Computed values

Sc₃Ni₈Rh (space group R3m) by DFT-r2SCAN (remark: metallic, and in good metals electrons carry most of the heat) → ratio of bulk modulus to shear modulus 2.09, P-wave velocity VP 6.02 km/s, transverse wave speed cT 3.25 km/s, average sound velocity 3.63 km/s, Debye temperature (ΘD) 460 K, minimal lattice thermal conductivity (k_min) 1.3 W/m·K
La₂Ag₃Ga₄Al (space group P-4m2) by DFT-r2SCAN (remark: metallic, and in good metals electrons carry most of the heat) → ratio of bulk modulus to shear modulus 2.22, P-wave velocity VP 4.29 km/s, transverse wave speed cT 2.28 km/s, average sound velocity 2.54 km/s, Debye temperature (ΘD) 275 K, minimal lattice thermal conductivity (k_min) 0.65 W/m·K
Mg₃Zn₂ (space group Immm) by DFT-r2SCAN (remark: metallic, and in good metals electrons carry most of the heat) → ratio of bulk modulus to shear modulus 1.73, P-wave velocity VP 5.11 km/s, transverse wave speed cT 2.92 km/s, average sound velocity 3.24 km/s, Debye temperature (ΘD) 361 K, minimal lattice thermal conductivity (k_min) 0.85 W/m·K
Pd₂Pt₃In₂ (space group C2/m) by DFT-r2SCAN (remark: metallic, and in good metals electrons carry most of the heat) → ratio of bulk modulus to shear modulus 4.85, P-wave velocity VP 3.91 km/s, transverse wave speed cT 1.57 km/s, average sound velocity 1.78 km/s, Debye temperature (ΘD) 208 K, minimal lattice thermal conductivity (k_min) 0.61 W/m·K
La8Rh5Ir (space group I-4) by DFT-r2SCAN (remark: metallic, and in good metals electrons carry most of the heat) → ratio of bulk modulus to shear modulus 3.47, P-wave velocity VP 3.23 km/s, transverse wave speed cT 1.47 km/s, average sound velocity 1.66 km/s, Debye temperature (ΘD) 167 K, minimal lattice thermal conductivity (k_min) 0.39 W/m·K
Zn2AuGaTe4 (space group I-42m) by r2SCAN+rVV10 → ratio of bulk modulus to shear modulus 2.37, P-wave velocity VP 3.61 km/s, transverse wave speed cT 1.88 km/s, average sound velocity 2.10 km/s, Debye temperature (ΘD) 204 K, minimal lattice thermal conductivity (k_min) 0.44 W/m·K
La₃Ir₃Si₇ (space group Amm2) by DFT-r2SCAN (remark: metallic, and in good metals electrons carry most of the heat) → ratio of bulk modulus to shear modulus 2.07, P-wave velocity VP 5.16 km/s, transverse wave speed cT 2.80 km/s, average sound velocity 3.12 km/s, Debye temperature (ΘD) 349 K, minimal lattice thermal conductivity (k_min) 0.84 W/m·K
HfZnGe2 (space group P4/nmm) by DFT-r2SCAN (remark: metallic, and in good metals electrons carry most of the heat) → ratio of bulk modulus to shear modulus 1.66, P-wave velocity VP 4.65 km/s, transverse wave speed cT 2.69 km/s, average sound velocity 2.99 km/s, Debye temperature (ΘD) 346 K, minimal lattice thermal conductivity (k_min) 0.85 W/m·K